Calculated properties

At the PBEsol level, perovskite SrTiO3 with 1 Hf for Ti in 8 formula units (stress-free) (remark: not checked against measurements) shows a ΔE vs. 0.875 SrTiO3 (perovskite) + 0.125 SrHfO3 (perovskite) of 35.0 meV per formula unit.